DFT results

diamond cubic Si [Fd-3m], C on Si's site next to Zn on Si's site, charge -1, spin 1/2, about Cs symmetry, nucleus: Si with 4 Si at 2.36 to 2.38 Å, 2.37 Å from the atom with the most spin, mean of 2 alike by DD-PBE0 on HSE06 geometries → local spin population from Voronoi analysis 0.047 electrons